* hexagonal Cs2SO4 (caesium sulfate) (space group P6_3mc, #186): r²SCAN+rVV10 energy of formation -2.07 eV/atom; vs expt.: Cs2SO4 (Pnma): formation enthalpy = -349.8 kcal/mol (298 K)
* ThMnCoP2 (space group I4/mmm): r2SCAN energy of formation -0.96 eV/atom
* orthorhombic cesium tin tribromide (space group Pnma, #62): HSEsol energy of formation -1.30 eV/atom
* cubic barium palladium uranium oxide Ba2PdUO6 (space group Fm-3m, #225): r²SCAN+U energy of formation -2.74 eV/atom